Simulation summary

DFT (r2SCAN) predicts that an O atom (bonded to 2 In and 2 Zn; 3.89 Å from the defect) at an O vacancy (charge +2; the missing O was bonded to 2 Ga and 2 Zn; nearest metals Ga at 1.7 Å, Zn at 2.1 Å, Ga at 2.5 Å, Zn at 2.7 Å and Ga at 3.1 Å) in low-density amorphous InGaZnO<sub>4</sub> (4.75 g/cm³) (remark: not checked against measurements; a learned potential made the glass; includes a lasting rearrangement of the glass; without the cell's charged background, about 0.2 eV higher per unit of positive charge; with the core hole its sign may differ) has an O 1s binding energy shift in the initial-state approximation, relative to the O mean in the pristine film of 0.19 eV and a defect-induced initial-state shift in the O 1s binding energy of the same atom of -0.06 eV.
DFT (r2SCAN) predicts that an O atom (bonded to 2 In, 1 Ga and 1 Zn; 2.48 Å from the defect) at an O vacancy with one H 2.3 Å away (charge -1; as H on metal; the missing O was bonded to 2 In and 2 Ga; the metals nearest to the vacant site are In at 1.8 Å, Ga at 2.2 Å, In at 2.4 Å, Ga at 2.4 Å and In at 2.8 Å) in amorphous indium gallium zinc oxide with an atomic ratio of In:Ga:Zn = 3:2:1 (remark: not checked against measurements; a learned potential made the glass; metals trap two of the electrons, and in HSE06 such forms are almost never as stable as charge +1; without the cell's charged background, about 0.2 eV higher per unit of positive charge; with the core hole its sign may differ) has an O 1s binding energy shift in the initial-state approximation, relative to the O mean in the pristine film of 0.45 eV and a defect-induced initial-state shift in the O 1s binding energy of the same atom of 0.18 eV.
DFT (r2SCAN) gives an O atom (bonded to 2 In and 1 Ga; 3.93 Å from the defect) at interstitial H (charge -1; as a hydroxyl; nearest metals In at 2.5 Å, In at 2.5 Å, In at 2.6 Å, In at 2.8 Å and Ga at 3.0 Å) in amorphous indium gallium oxide with an atomic In:Ga ratio of 1:1 (remark: not checked against measurements; a learned potential made the glass; metals trap two of the electrons, and in HSE06 such forms are almost never as stable as charge +1; includes a lasting rearrangement of the glass; without the cell's charged background, about 0.2 eV higher per unit of positive charge; with the core hole its sign may differ) an O 1s binding energy shift in the initial-state approximation, relative to the O mean in the pristine film of -0.09 eV and a defect-induced initial-state shift in the O 1s binding energy of the same atom of 0.31 eV.
DFT (r2SCAN) gives an O atom (bonded to 2 In and 2 Zn; 3.19 Å from the defect) at interstitial H (charge -1; as H on metal; nearest metals Zn at 1.7 Å, Zn at 1.8 Å, In at 2.9 Å, Zn at 3.0 Å and Zn at 3.2 Å) in amorphous indium zinc oxide with an atomic In:Zn ratio of 1:2 (remark: not checked against measurements; a learned potential made the glass; usually not the lowest form at this charge; without the cell's charged background, about 0.2 eV higher per unit of positive charge; with the core hole its sign may differ) an O 1s binding energy shift in the initial-state approximation, relative to the O mean in the pristine film of -0.13 eV and a defect-induced initial-state shift in the O 1s binding energy of the same atom of -0.10 eV.
DFT (r2SCAN) predicts that an O atom (bonded to 3 In and 1 Zn; 2.95 Å from the defect) at an O vacancy holding one H (charge -1; as H on metal; the missing O was bonded to 1 In and 2 Ga; nearest metals Ga at 1.6 Å, In at 1.7 Å, Ga at 2.1 Å, In at 3.5 Å and In at 3.6 Å) in amorphous indium gallium zinc oxide with an atomic ratio of In:Ga:Zn = 4:1:1 (remark: not checked against measurements; a learned potential made the glass; it may ionize in a larger cell; metals trap two of the electrons, and in HSE06 such forms are almost never as stable as charge +1; without the cell's charged background, about 0.2 eV higher per unit of positive charge; with the core hole its sign may differ) has an O 1s binding energy shift in the initial-state approximation, relative to the O mean in the pristine film of 0.85 eV and a defect-induced initial-state shift in the O 1s binding energy of the same atom of -0.06 eV.
DFT (r2SCAN) gives an O atom (bonded to 2 Ga and 1 Zn; 3.86 Å from the defect) at an O vacancy holding one H (charge -1; as H on metal; the missing O was bonded to 3 Ga; nearest metals Ga at 1.8 Å, Ga at 1.8 Å, Ga at 1.9 Å, Zn at 3.6 Å and Ga at 3.6 Å) in amorphous Ga-Zn oxide (Ga:Zn = 5:1) (remark: not checked against measurements; a learned potential made the glass; metals trap two of the electrons; without the cell's charged background, about 0.2 eV higher per unit of positive charge; with the core hole its sign may differ) an O 1s binding energy shift in the initial-state approximation, relative to the O mean in the pristine film of 0.01 eV and a defect-induced initial-state shift in the O 1s binding energy of the same atom of -0.09 eV.
DFT (r2SCAN) predicts that an O atom (bonded to 3 In; 3.89 Å from the defect) at interstitial H (charge -1; as a hydroxyl; nearest metals Zn at 2.4 Å, In at 2.6 Å, In at 2.9 Å, In at 3.0 Å and In at 3.0 Å) in amorphous In-Zn oxide (In:Zn = 5:1) (remark: not checked against measurements; a learned potential made the glass; the structure isn't a minimum in HSE06; it may ionize in a larger cell; metals trap two of the electrons, and in HSE06 such forms are almost never as stable as charge +1; includes a lasting rearrangement of the glass; without the cell's charged background, about 0.2 eV higher per unit of positive charge; with the core hole its sign may differ) has an O 1s binding energy shift in the initial-state approximation, relative to the O mean in the pristine film of -0.43 eV and a defect-induced initial-state shift in the O 1s binding energy of the same atom of 0.10 eV.
DFT (r2SCAN) predicts that an O atom (bonded to 4 Zn; 3.33 Å from the defect) at an O vacancy (charge 0; the missing O was bonded to 4 Zn; nearest metals Zn at 1.3 Å, Zn at 1.7 Å, Zn at 1.8 Å, Zn at 2.9 Å and Zn at 3.5 Å) in amorphous gallium zinc oxide with an atomic Ga:Zn ratio of 1:5 (remark: not checked against measurements; a learned potential made the glass; with the core hole its sign may differ) has an O 1s binding energy shift in the initial-state approximation, relative to the O mean in the pristine film of -0.04 eV and a defect-induced initial-state shift in the O 1s binding energy of the same atom of -0.09 eV.